Calculated properties

Task: estimate the PBE+D3(BJ) result for trigonal SnSSe (space group P-3m1) (keeping the WSSe lattice).
Answer: average DOS within approximately ±0.2 eV of the Fermi level 0.502 states/eV per atom, elastic constant C11 107.2 GPa, elastic constant C12 39.01 GPa, elastic constant C13 69.47 GPa, elastic constant C33 120.6 GPa and elastic constant C44 -7.86 GPa

Q: What does HSE06@PBE give for trigonal GeCSi2O8 (space group P3) (under an applied pressure of 15 GPa)?
A: The calculated direct band gap is 6.664 eV.